Task: estimate the GGA-PBE result for tetragonal BaFeNiAs2 in P4/nmm.
Answer: magnetic moment 0.00 Bohr magnetons per atom